DFT results

stannite Cu2HgSnSe4, lead atom occupying a copper lattice site, 1 of 8 replaced / r2SCAN / substitution energy: 0.85 eV
Mo2Ir3Si4 (Imm2) / LDA / average DOS within approximately ±0.4 eV of the Fermi level: 0.511 states/eV per atom
CoNi4 (I4/m) / mBEEF / magnetization M: 0.95 Bohr magnetons per atom
FeCo3Pt4 (I4/mmm), neutral Co-on-Fe antisite, 32-atom cell / PBEsol+DMFT / largest screened d-shell local moment in the paramagnetic phase: 2.756 Bohr magnetons / largest unscreened (instantaneous) d-shell local moment: 2.933 Bohr magnetons
Co3Se4 (C2/m) / r²SCAN+SOC / magnetization M: 0.34 Bohr magnetons per atom
Zn6S3Se2Te (P3m1) / r²SCAN-L / calculated maximum gap around the Fermi energy: 0.593 eV / calculated E_gap (HOMO-LUMO): 0.593 eV
Cu2BiO4 (C2/c), Te substituting for Bi, 1 in 4 / HSE06 / average DOS within approximately ±0.4 eV of the Fermi level: 0.096 states/eV per atom / spin polarization near the Fermi level: 71.54 % / net spin magnetization integrated over the cell: 5 Bohr magnetons / max. atomic spin moment m_s: 0.713 Bohr magnetons
Nb5Si3 (Fmmm), titanium atom occupying a silicon lattice site (10-fold site), 1 of 12 replaced / HSE06 / average DOS within approximately ±0.4 eV of the Fermi level: 0.340 states/eV per atom
HfZr2Co3 (P-3m1) / HSE06 (remark: doubtful: it includes the strain energy of another functional's geometry) / formation energy from the elements: -0.47 eV/atom
WPt2Cu (P4/mmm) / PBEsol (remark: without LO-TO splitting) / maximum zone-center phonon frequency (no LO-TO splitting): 221 cm⁻¹
TaNbCrRu(110) slab (P4mm), 10.9 Å thin film / HSE06 / calculated band gap: 0.00 eV
Ti4AgZn (P4/mmm) / SevenNet-l3i5 (machine-learned potential) / VRH shear modulus G: 21.65 GPa / polycrystalline Young's modulus (Hill): 61.06 GPa / single-crystal elastic constant C11: 139.5 GPa / single-crystal elastic constant C12: 100.7 GPa / single-crystal elastic constant C13: 112.8 GPa / single-crystal elastic constant C33: 111.4 GPa
WAlO4 (Cmmm) / HISS+SOC / average DOS within approximately ±0.4 eV of the Fermi level: 0.050 states/eV per atom
RbIF(101) slab (I4/mmm), 8.1 Å thin film / HISS+SOC / calculated direct gap E_g,dir: 2.915 eV
hexagonal GeSb4Te7 (P-3m1), Nb substituting for Sb (site 2 of 2), 1 in 16 / r2SCAN (remark: doubtful: it includes the strain energy of another functional's geometry) / substitution energy: -0.32 eV
NaFeP(101) slab (P4/nmm), 9.8 Å thin film / PBEsol / average nearest-neighbor distance ⟨d_NN⟩: 2.389 Å / slab thickness between the outermost nuclei: 9.082 Å / shortest interatomic distance: 2.124 Å